DFT results

Compound, Symmetry, Functional, Remark, Result, expt.
uranium disilicide, P6/mmm, r²SCAN, "doubtful: a missing or small moment may come from starting with too little spin, or none", formation energy from the elements -0.1 eV per atom, USi2 (phase not stated): formation enthalpy = -31 kcal/mol (298 K)
HfSiC2, P-4m2, PBEsol, -, lowest zone-centre optic mode frequency (negative when imaginary) 211.1 1/cm, -
Pb7Fe7F34, C2/m, r²SCAN+rVV10, not the ground state, net spin moment 0.7 Bohr magnetons per atom, -
thiourea, Pmc21, r²SCAN0, -, theoretical band gap E_g 5.6 eV, -